Computed values

a-In–Ga–Zn–O with cation ratio In:Ga:Zn = 2:1:2, O atom (bonded to 2 In, 1 Ga and 1 Zn; 3.36 Å from the defect) at interstitial H (charge +1; as a hydroxyl; nearest metals Ga at 2.4 Å, Zn at 2.4 Å, Ga at 2.9 Å, Zn at 3.0 Å and In at 3.3 Å) / DFT (r2SCAN) (remark: not checked against measurements; a learned potential made the glass; without the cell's charged background, about 0.2 eV higher per unit of positive charge; with the core hole its sign may differ) / initial-state contribution to the O 1s binding energy shift from the average over O atoms in the defect-free film 0.43 eV / initial-state O 1s core-level binding energy shift relative to the same atom in the defect-free structure 0.01 eV
Zr(NMe2)4 adsorbed on bare TiN(111), ending in Ti, coverage 0.68 per nm², intact / r2SCAN+rVV10 (remark: the slab's magnetism is unchecked; the slab's magnetism is probably much exaggerated; at best metastable, as a reacted form is lower in r2SCAN+rVV10) / adsorption-induced work function change -1.36 eV / absolute value of the Hirshfeld magnetic moment on the adsorbate 0.76 μ_B
reaction Al(C2H5)3* → Al(C2H5)2* + C2H5* on Al-terminated γ-TiAl(110) precovered with 3.7 N(CH3)2 per nm², periodic surface cell of 1.37 square nanometres / r2SCAN+rVV10//rev-vdW-DF2 (remark: the same calculation in rev-vdW-DF2 missed its lab check on clean surfaces' barriers; the barrier may be far too high, as the path may not begin at the reactant's lowest pose; the layer rearranges into a higher form than its reference, and a lower one may exist; getting through the layer probably has a higher barrier; the slab's lower magnetic state isn't used) / TS energy vs. gas-phase reactant 0.04 eV
amorphous Ga-Zn oxide (Ga:Zn = 1:1), O atom (neighbours Ga at 1.87 Å (which has 5 O), Ga at 1.91 Å (3 O), Zn at 1.98 Å (4 O); 2.33 Å from the defect) at an O vacancy holding one H (charge 0; as H on metal; the missing O was bonded to 2 Ga and 2 Zn; nearest metals Ga at 1.7 Å, Ga at 1.9 Å, Zn at 2.2 Å, Zn at 2.4 Å and Zn at 3.5 Å) / HSE06 on r2SCAN geometries (remark: not checked against measurements; a learned potential made the glass; this form is never the stable one in HSE06) / ¹⁷O a_iso -42.3 MHz / principal ¹⁷O HFCC (smallest in magnitude) -31.7 MHz / ¹⁷O hyperfine tensor eigenvalue of second-largest magnitude -31.8 MHz / largest-magnitude principal component of the oxygen-17 hyperfine interaction -63.6 MHz